Relaxed structures from a DFT study of Y on Ga's site at the threading screw (c-type) dislocation in GaN (P63mc)

They can include metastable forms and reference structures, such as a clean host or a free molecule. Learned potentials proposed many of the starting structures, and made any amorphous part.

The defect in the dipole's cell (Ga335N336Y, charge -1, net moment 1 μB), relaxed in r2SCAN:
672
Lattice="17.5781 -19.2567 2.5678 20.6375 19.2567 -2.5087 0 0 10.3674" pbc="T T T"
N 15.391 13.307 -1.407
N 16.967 10.539 -1.345
N 23.316 10.564 -1.298
N 24.904 13.328 -1.286
N 20.143 10.552 -1.243
N 18.56 13.311 -1.196
N 21.734 13.322 -1.16
N 20.145 16.079 -0.952
N 23.312 16.091 -0.988
Ga 13.747 8.712 -0.923
Ga 26.516 8.732 -0.871
Ga 15.347 11.464 -0.811
Ga 15.338 5.958 -0.659
Ga 24.909 5.987 -0.663
Ga 16.937 8.709 -0.687
Ga 23.326 8.728 -0.659
Ga 24.928 11.476 -0.724
Ga 20.132 8.718 -0.596
Ga 18.539 11.46 -0.623
Ga 21.734 11.469 -0.595
Ga 16.944 14.212 -0.585
Ga 18.532 5.968 -0.508
Ga 21.723 5.978 -0.507
Ga 20.139 14.21 -0.464
Ga 23.331 14.22 -0.506
Ga 16.941 3.218 -0.326
Ga 20.127 3.227 -0.276
Ga 23.303 3.239 -0.34
N 4.262 3.245 -0.248
Ga 18.55 16.958 -0.248
Ga 21.725 16.964 -0.224
Ga 12.195 0.465 0.024
Ga 15.374 0.47 -0.006
Ga 18.55 0.472 0.004
Ga 21.713 0.481 0.009
Ga 24.851 0.499 -0.019
N 32.858 3.195 0.028
N 7.502 3.236 0.06
N 9.267 0.393 0.236
Ga 2.647 2.289 0.236
Ga 23.371 -2.265 0.369
Ga 5.837 2.29 0.356
Ga 34.475 2.265 0.399
N 28.275 -3.127 0.471
Ga 13.821 -2.284 0.485
N 31.217 5.943 0.511
N 9.053 5.958 0.501
Ga 26.56 -2.239 0.591
Y 31.086 1.777 0.63
N 29.425 3.251 0.733
N 10.618 8.714 0.69
Ga 24.975 -5.015 0.771
N 8.952 -3.149 0.783
N 10.739 3.222 0.809
N 29.657 8.729 0.756
N 7.436 -5.928 0.929
Ga 12.243 -5.027 0.915
Ga 10.636 -2.245 0.944
Ga 9.053 2.39 0.875
Ga 7.397 5.039 0.873
Ga 32.863 4.966 0.864
N 12.218 5.954 0.97
N 28.036 5.999 0.964
N 13.788 8.708 1.033
Ga 26.57 -7.766 1.071
N 31.433 -3.151 1.117
Ga 8.986 7.789 1.146
N 26.475 8.746 1.083
N 15.389 11.452 1.142
Ga 10.651 -7.777 1.154
Ga 28.165 -4.961 1.166
N 24.899 11.502 1.231
N 5.826 -3.166 1.321
N 15.363 5.929 1.297
N 24.867 5.987 1.289
N 16.958 8.694 1.267
N 23.301 8.734 1.294
N 18.555 11.464 1.329
Ga 29.741 -7.767 1.433
Ga 9.067 -4.988 1.372
N 13.792 3.144 1.439
N 26.384 3.245 1.358
Ga 10.581 5.032 1.39
Ga 29.674 5.021 1.371
N 18.538 5.94 1.447
N 21.709 5.957 1.447
N 20.131 8.711 1.357
N 21.725 11.484 1.358
N 16.985 14.222 1.366
N 23.317 14.254 1.449
Ga 7.481 -7.774 1.51
N 34.558 -3.166 1.506
Ga 29.867 -2.087 1.525
Ga 12.161 7.798 1.532
N 20.147 14.236 1.489
N 27.799 0.495 1.631
N 16.955 3.172 1.631
N 23.28 3.198 1.615
Ga 28.105 7.819 1.571
Ga 13.752 10.551 1.635
Ga 31.341 -5.009 1.659
N 7.172 -0.373 1.667
N 20.124 3.187 1.679
Ga 26.521 10.572 1.729
N 18.569 16.995 1.704
N 21.731 17.002 1.73
Ga 5.884 -5.033 1.792
N 4.184 -0.391 1.809
N 32.997 -0.302 1.839
Ga 26.492 5.092 1.836
Ga 15.34 7.792 1.836
Ga 15.364 13.272 1.823
Ga 7.406 -2.254 1.895
N 1.059 -0.411 1.854
N 36.137 -0.412 1.914
N 15.399 0.399 1.949
N 24.862 0.422 1.939
Ga 27.994 2.336 1.888
Ga 13.745 5.035 1.868
Ga 24.917 7.827 1.861
Ga 16.946 10.536 1.885
Ga 23.331 10.566 1.933
Ga 24.934 13.32 1.943
N 30.11 -0.186 1.976
N 12.246 0.295 1.979
N 18.561 0.422 1.96
N 21.72 0.43 1.965
Ga 18.537 7.797 1.996
Ga 21.73 7.81 2.005
Ga 20.139 10.549 1.987
Ga 18.55 13.286 2.031
Ga 32.951 -2.246 2.121
Ga 12.224 2.224 2.056
Ga 16.939 5.048 2.097
Ga 23.318 5.068 2.089
Ga 21.74 13.303 2.069
Ga 4.263 -2.28 2.192
N 2.636 2.354 2.192
Ga 20.131 5.056 2.164
Ga 23.335 16.057 2.24
N 15.429 -16.038 2.32
N 18.63 -16.022 2.257
N 17.003 -2.337 2.279
N 20.187 -2.328 2.258
N 23.379 -2.327 2.328
Ga 8.811 0.348 2.311
Ga 15.369 2.292 2.319
Ga 24.886 2.322 2.276
N 5.816 2.382 2.305
Ga 20.143 16.04 2.277
N 13.831 -2.361 2.437
Ga 18.544 2.303 2.397
Ga 21.72 2.312 2.394
N 34.465 2.369 2.372
N 17.005 -13.292 2.513
N 20.217 -13.283 2.515
N 18.603 -5.074 2.485
N 21.798 -5.068 2.528
N 18.607 -10.551 2.612
N 17.006 -7.817 2.636
N 20.207 -7.81 2.617
N 15.412 -5.083 2.589
N 26.597 -2.34 2.567
Ga 2.625 0.464 2.593
Ga 5.731 0.476 2.588
N 13.788 -13.297 2.677
N 23.429 -13.285 2.692
N 15.401 -10.557 2.696
N 21.814 -10.546 2.685
N 24.994 -5.057 2.726
Ga 16.988 -0.453 2.701
Ga 20.151 -0.446 2.7
Ga 23.309 -0.435 2.72
Ga 26.474 -0.416 2.718
Ga 34.58 0.466 2.681
Ga 37.701 0.458 2.671
Ga 17.037 -16.978 2.81
N 13.809 -7.822 2.805
N 23.407 -7.803 2.751
Ga 13.838 -0.458 2.755
N 8.969 2.274 2.83
N 31.213 2.454 2.848
N 7.426 5.065 2.827
N 32.855 5.103 2.829
N 12.196 -10.547 2.928
N 25.015 -10.547 2.913
N 12.231 -5.093 2.868
N 10.68 -2.421 2.904
N 26.598 -7.795 3.026
Ga 18.603 -3.204 2.977
Ga 21.783 -3.194 3.007
Ga 31.631 0.588 2.969
Ga 4.213 3.216 2.979
Ga 15.416 -14.235 3.138
Ga 18.611 -14.221 3.067
Ga 21.798 -14.217 3.15
N 10.611 -7.774 3.111
N 28.19 -5.059 3.12
Ga 15.436 -3.213 3.069
Ga 10.717 -0.535 3.111
N 9.032 7.774 3.105
Ga 17.014 -11.476 3.246
Ga 20.202 -11.465 3.244
Ga 17.021 -5.965 3.207
Ga 20.2 -5.955 3.181
Ga 24.973 -3.169 3.168
Ga 18.61 -8.716 3.261
Ga 21.794 -8.706 3.322
Ga 23.382 -5.943 3.304
N 9.014 -4.992 3.332
Ga 7.383 3.185 3.273
Ga 32.874 3.242 3.281
N 29.627 5.041 3.326
Ga 13.824 -11.484 3.403
Ga 23.385 -11.463 3.402
Ga 15.427 -8.727 3.351
N 29.784 -7.784 3.39
Ga 13.85 -5.981 3.391
Ga 12.301 -3.243 3.37
N 29.881 -2.47 3.445
N 10.627 4.977 3.352
Ga 24.973 -8.705 3.532
N 7.437 -7.754 3.468
N 12.203 7.759 3.49
N 28.064 7.804 3.527
Ga 12.237 -8.717 3.584
Ga 26.551 -5.943 3.587
N 31.415 -5.066 3.609
N 13.79 10.534 3.592
Ga 10.647 -11.489 3.702
Ga 10.657 -5.939 3.736
Ga 28.161 -3.216 3.653
Ga 8.981 5.934 3.726
Ga 31.286 5.944 3.728
N 26.489 10.568 3.684
N 5.852 -4.98 3.75
N 27.963 2.305 3.836
N 13.791 4.991 3.825
N 26.448 5.064 3.792
N 15.373 7.769 3.791
N 24.89 7.813 3.815
N 16.968 10.536 3.838
N 15.387 13.299 3.775
Ga 9.066 -8.7 3.916
Ga 28.15 -8.699 3.859
N 7.437 -2.17 3.854
Ga 29.732 -0.621 3.933
Ga 29.673 3.192 3.924
N 18.549 7.782 3.949
Ga 10.572 8.71 3.917
N 20.145 10.549 3.939
N 23.316 10.565 3.886
N 24.904 13.329 3.899
Ga 29.745 -5.944 4.01
Ga 9.084 -3.168 3.988
N 12.239 2.18 4.001
Ga 10.565 3.144 4.002
N 23.295 5.045 4.044
N 21.722 7.797 3.958
Ga 29.703 8.716 3.983
N 18.565 13.301 3.983
N 21.734 13.321 4.023
N 33.005 -2.256 4.065
N 4.268 -2.232 4.148
N 16.959 5.016 4.052
N 20.13 5.03 4.118
Ga 7.483 -5.933 4.156
N 24.859 2.289 4.231
Ga 12.152 5.941 4.198
Ga 28.104 5.969 4.182
N 20.14 16.076 4.232
N 23.309 16.091 4.196
Ga 31.378 -3.267 4.349
N 15.374 2.249 4.272
N 21.711 2.277 4.349
Ga 13.747 8.708 4.261
Ga 26.519 8.729 4.312
N 18.545 2.267 4.351
Ga 15.346 11.457 4.373
Ga 5.906 -3.177 4.547
N 2.666 0.505 4.545
N 5.862 0.539 4.52
Ga 15.338 5.956 4.525
Ga 24.912 5.993 4.522
Ga 16.938 8.707 4.497
Ga 23.326 8.73 4.525
Ga 24.928 11.476 4.46
N 34.546 0.491 4.637
N 37.708 0.496 4.623
Ga 26.491 3.267 4.581
Ga 20.134 8.716 4.588
Ga 18.542 11.453 4.56
Ga 21.734 11.469 4.589
Ga 16.951 14.191 4.593
Ga 34.538 -3.233 4.717
N 13.77 -0.509 4.711
N 16.964 -0.491 4.655
N 20.139 -0.484 4.654
N 23.291 -0.481 4.673
N 26.389 -0.474 4.679
Ga 13.737 3.206 4.662
Ga 18.534 5.967 4.676
Ga 21.725 5.979 4.677
Ga 20.139 14.207 4.72
Ga 23.331 14.22 4.678
N 17.028 -16.912 4.768
N 31.352 0.38 4.837
Ga 23.312 3.244 4.842
N 18.588 -3.229 4.932
Ga 7.514 -0.403 4.907
Ga 28.014 0.518 4.852
N 4.261 3.245 4.936
Ga 16.943 3.217 4.859
Ga 20.131 3.227 4.908
Ga 18.537 16.946 4.933
N 18.613 -14.171 5.021
N 15.386 -3.235 5.026
N 21.789 -3.225 4.964
Ga 4.273 -0.449 5.044
Ga 21.721 16.962 4.959
N 15.416 -14.171 5.094
N 21.808 -14.163 5.104
N 20.204 -5.965 5.135
N 24.998 -3.219 5.129
Ga 1.081 -0.462 5.086
Ga 32.977 -0.535 5.119
Ga 36.123 -0.475 5.147
N 10.466 -0.405 5.091
N 17.009 -11.44 5.2
N 20.211 -11.436 5.197
N 18.608 -8.704 5.214
N 17 -5.969 5.161
Ga 12.196 0.465 5.207
Ga 15.376 0.47 5.178
Ga 18.554 0.472 5.189
Ga 21.722 0.484 5.195
Ga 24.866 0.516 5.158
N 7.502 3.236 5.244
N 15.404 -8.706 5.305
N 21.812 -8.703 5.276
N 13.794 -5.967 5.347
N 23.41 -5.963 5.26
N 12.165 -3.209 5.333
N 32.848 3.228 5.253
N 13.808 -11.437 5.358
N 23.412 -11.445 5.356
N 9.267 0.393 5.421
Ga 2.647 2.29 5.42
Ga 15.434 -16.049 5.548
Ga 18.617 -16.046 5.486
N 12.199 -8.705 5.54
N 25.013 -8.714 5.488
N 26.611 -5.957 5.548
Ga 16.999 -2.284 5.508
Ga 20.184 -2.279 5.486
Ga 5.837 2.29 5.54
N 28.235 -3.181 5.621
Ga 23.37 -2.263 5.555
Ga 34.487 2.264 5.589
Ga 17.018 -13.3 5.742
Ga 20.2 -13.293 5.745
N 10.606 -11.461 5.66
N 10.592 -5.938 5.696
Ga 18.605 -5.036 5.715
Ga 13.821 -2.284 5.669
N 9.053 5.956 5.685
N 31.233 5.961 5.69
Ga 18.608 -10.544 5.842
N 28.197 -8.72 5.817
Ga 20.201 -7.787 5.848
Ga 15.422 -5.041 5.819
Ga 21.791 -5.028 5.758
Ga 26.555 -2.239 5.76
Ga 13.838 -13.296 5.897
Ga 23.38 -13.296 5.919
Ga 15.425 -10.548 5.925
Ga 21.794 -10.539 5.914
N 9.021 -8.7 5.873
Ga 17.016 -7.793 5.866
Ga 31.29 2.251 5.908
N 29.608 3.194 5.894
N 10.618 8.71 5.874
N 29.658 8.726 5.94
Ga 13.831 -7.796 6.035
Ga 23.387 -7.782 5.98
N 29.791 -5.947 5.969
Ga 24.973 -5.013 5.954
N 8.952 -3.148 5.967
N 10.739 3.221 5.993
Ga 24.978 -10.547 6.141
N 7.435 -5.927 6.112
Ga 12.243 -5.026 6.099
Ga 10.636 -2.244 6.128
Ga 9.053 2.39 6.059
Ga 7.396 5.038 6.057
Ga 32.88 5.02 6.072
N 28.063 5.96 6.139
Ga 12.237 -10.551 6.154
N 12.219 5.951 6.154
N 13.79 8.702 6.217
Ga 10.651 -7.775 6.338
Ga 26.564 -7.776 6.254
Ga 28.141 -4.996 6.346
N 31.396 -3.168 6.284
Ga 8.986 7.787 6.33
N 26.485 8.73 6.267
N 15.394 11.437 6.326
N 24.904 11.495 6.415
N 5.824 -3.166 6.505
N 26.491 3.171 6.537
Ga 29.71 5.01 6.524
N 15.366 5.925 6.482
N 24.897 5.955 6.477
N 16.962 8.687 6.451
N 20.138 8.701 6.541
N 23.312 8.72 6.479
N 18.564 11.448 6.513
N 21.731 11.476 6.542
N 17.007 14.183 6.546
Ga 29.738 -7.777 6.616
Ga 9.067 -4.987 6.555
N 13.794 3.142 6.623
Ga 10.582 5.031 6.574
N 18.544 5.935 6.631
N 21.722 5.947 6.631
N 23.321 14.25 6.632
Ga 7.481 -7.774 6.694
N 34.558 -3.199 6.67
Ga 29.716 -2.241 6.654
Ga 12.161 7.795 6.716
Ga 28.113 7.795 6.747
N 20.155 14.228 6.673
Ga 31.33 -5.027 6.841
N 28.223 0.343 6.834
N 16.962 3.169 6.815
N 23.32 3.184 6.799
Ga 13.755 10.544 6.82
N 7.171 -0.373 6.851
N 20.14 3.181 6.863
Ga 26.526 10.562 6.911
N 18.579 16.979 6.887
N 21.737 16.999 6.913
Ga 5.884 -5.033 6.976
N 1.05 -0.413 7.04
N 4.181 -0.391 6.994
N 32.981 -0.439 7.045
Ga 28.137 2.276 7.029
Ga 26.526 5.047 7.019
Ga 15.342 7.788 7.02
Ga 24.929 7.807 7.044
Ga 15.374 13.257 7.006
Ga 7.405 -2.254 7.079
N 36.112 -0.423 7.102
N 15.405 0.398 7.133
N 18.573 0.42 7.144
N 24.95 0.413 7.116
Ga 13.746 5.033 7.052
Ga 16.951 10.528 7.069
Ga 23.338 10.557 7.116
Ga 24.938 13.315 7.126
N 29.496 -0.337 7.188
N 12.248 0.294 7.162
N 21.754 0.426 7.15
Ga 12.226 2.223 7.24
Ga 18.541 7.792 7.18
Ga 21.737 7.802 7.189
Ga 20.147 10.539 7.171
Ga 18.564 13.266 7.217
Ga 32.939 -2.343 7.311
Ga 16.943 5.045 7.281
Ga 20.138 5.052 7.348
Ga 23.332 5.057 7.274
Ga 21.747 13.297 7.253
N 18.629 -16.018 7.441
Ga 4.262 -2.28 7.376
N 20.196 -2.327 7.441
N 2.634 2.353 7.376
Ga 23.339 16.054 7.423
N 15.424 -16.023 7.504
N 17.007 -2.337 7.463
N 23.397 -2.326 7.513
Ga 8.811 0.348 7.495
Ga 15.373 2.291 7.503
Ga 24.935 2.31 7.464
N 34.471 2.328 7.545
N 5.815 2.382 7.489
Ga 20.153 16.034 7.46
N 13.833 -2.361 7.62
Ga 18.553 2.302 7.581
Ga 21.741 2.309 7.578
N 17.009 -13.288 7.698
N 20.218 -13.282 7.699
N 18.606 -5.072 7.669
N 21.802 -5.065 7.712
N 26.633 -2.365 7.734
N 18.609 -10.549 7.796
N 17.008 -7.814 7.82
N 20.208 -7.808 7.801
N 15.414 -5.082 7.772
Ga 31.38 0.411 7.76
Ga 2.619 0.463 7.777
Ga 5.728 0.476 7.772
N 13.799 -13.288 7.858
N 23.429 -13.285 7.876
N 15.405 -10.553 7.88
N 21.815 -10.545 7.869
N 23.408 -7.802 7.934
N 24.998 -5.056 7.91
Ga 13.841 -0.459 7.939
Ga 16.996 -0.453 7.884
Ga 20.169 -0.445 7.883
Ga 23.356 -0.434 7.903
Ga 26.554 -0.444 7.886
Ga 34.526 0.429 7.873
Ga 37.683 0.45 7.852
N 31.253 2.323 7.926
Ga 17.035 -16.972 7.994
N 13.811 -7.819 7.989
N 8.969 2.275 8.014
N 7.426 5.066 8.011
N 32.839 5.064 8.021
N 12.2 -10.543 8.112
N 25.014 -10.549 8.097
N 12.232 -5.093 8.052
N 10.681 -2.421 8.087
N 26.595 -7.804 8.21
Ga 18.608 -3.202 8.161
Ga 21.794 -3.19 8.191
Ga 4.212 3.216 8.163
Ga 15.423 -14.227 8.326
Ga 18.614 -14.219 8.251
Ga 21.798 -14.217 8.334
N 10.611 -7.775 8.295
N 28.184 -5.09 8.306
Ga 15.439 -3.212 8.253
Ga 10.718 -0.535 8.295
N 9.033 7.776 8.289
Ga 17.017 -11.473 8.431
Ga 20.203 -11.464 8.428
Ga 18.611 -8.714 8.445
Ga 17.023 -5.964 8.391
Ga 20.203 -5.952 8.365
Ga 24.993 -3.166 8.356
Ga 15.429 -8.724 8.535
Ga 21.794 -8.705 8.506
Ga 23.384 -5.941 8.487
N 9.015 -4.993 8.516
Ga 7.383 3.186 8.457
Ga 32.883 3.173 8.459
N 10.626 4.978 8.536
N 29.612 5.052 8.49
Ga 13.829 -11.476 8.589
Ga 23.384 -11.464 8.586
N 29.785 -7.798 8.573
Ga 13.851 -5.979 8.575
Ga 12.302 -3.243 8.553
N 29.893 -2.573 8.583
Ga 24.97 -8.709 8.717
N 7.437 -7.757 8.651
N 12.203 7.761 8.674
N 28.061 7.805 8.704
Ga 12.238 -8.713 8.768
Ga 26.545 -5.957 8.778
N 31.423 -5.097 8.791
N 13.79 10.539 8.777
Ga 10.65 -11.478 8.889
Ga 10.657 -5.94 8.92
N 5.853 -4.982 8.934
Ga 28.165 -3.263 8.87
Ga 8.98 5.936 8.91
Ga 31.285 5.93 8.923
N 26.489 10.568 8.866
Ga 28.149 -8.705 9.043
N 7.438 -2.171 9.037
N 27.913 2.226 8.981
N 13.79 4.992 9.009
N 26.451 5.042 8.975
N 15.372 7.771 8.975
N 24.892 7.806 8.997
Ga 9.065 -8.702 9.101
N 18.548 7.783 9.133
N 21.721 7.796 9.142
Ga 10.573 8.714 9.101
Ga 29.749 -5.961 9.195
Ga 9.085 -3.168 9.171
N 33.052 -2.384 9.243
Ga 29.642 -0.788 9.194
N 12.238 2.18 9.184
Ga 10.564 3.145 9.185
Ga 29.502 3.278 9.154
N 16.957 5.017 9.235
N 23.293 5.039 9.226
Ga 29.702 8.713 9.167
Ga 7.484 -5.935 9.34
N 4.27 -2.233 9.331
N 20.128 5.03 9.301
N 24.842 2.272 9.414
Ga 12.151 5.942 9.381
Ga 28.083 5.989 9.382
Ga 31.386 -3.3 9.543
N 15.372 2.249 9.456
N 18.542 2.266 9.534
N 21.703 2.275 9.53
N 31.33 -0.015 9.597
Ga 5.907 -3.179 9.73
N 2.666 0.503 9.728
N 5.862 0.539 9.704
N 16.961 -0.492 9.838
N 20.132 -0.486 9.835
N 26.326 -0.533 9.818
N 34.523 0.456 9.82
N 37.702 0.489 9.804
Ga 13.736 3.206 9.845
Ga 26.47 3.244 9.777
N 17.026 -16.919 9.949
Ga 34.575 -3.285 9.915
N 13.769 -0.509 9.894
N 23.275 -0.486 9.851
N 18.587 -3.23 10.115
N 21.789 -3.227 10.147
Ga 7.514 -0.403 10.09
Ga 27.945 0.442 10.119
N 18.61 -14.174 10.206
N 15.385 -3.236 10.209
Ga 32.965 -0.63 10.183
Ga 4.273 -0.449 10.227
N 15.407 -14.186 10.282
N 21.807 -14.163 10.288
N 16.999 -5.972 10.345
N 20.204 -5.967 10.319
N 25.003 -3.225 10.317
Ga 1.08 -0.464 10.267
Ga 36.117 -0.485 10.325
N 10.466 -0.405 10.274
N 17.006 -11.445 10.384
N 20.209 -11.437 10.381
N 18.606 -8.706 10.398
N 23.412 -5.965 10.444
N 13.802 -11.453 10.544
N 23.413 -11.444 10.541
N 15.402 -8.711 10.489
N 21.812 -8.704 10.46
N 13.793 -5.969 10.531
N 12.165 -3.21 10.517
Ga 15.429 -16.068 10.731
Ga 18.614 -16.05 10.669
N 12.198 -8.71 10.724
N 25.017 -8.71 10.674
N 26.624 -5.942 10.738
Ga 16.999 -2.285 10.691
Ga 20.183 -2.28 10.669
N 10.604 -11.474 10.847
Ga 17.011 -13.307 10.927
Ga 20.197 -13.294 10.928
N 10.592 -5.94 10.879
Ga 18.604 -5.037 10.898
Ga 21.791 -5.029 10.941
Ga 18.605 -10.547 11.026
N 28.2 -8.715 11.001
Ga 20.2 -7.788 11.031
Ga 15.421 -5.042 11.003
Ga 13.824 -13.317 11.091
Ga 23.38 -13.296 11.103
Ga 15.42 -10.556 11.11
Ga 21.793 -10.54 11.098
N 9.021 -8.703 11.057
Ga 17.014 -7.796 11.05
Ga 13.83 -7.799 11.219
Ga 23.388 -7.782 11.164
N 29.801 -5.934 11.155
Ga 12.235 -10.557 11.339
Ga 24.98 -10.544 11.325
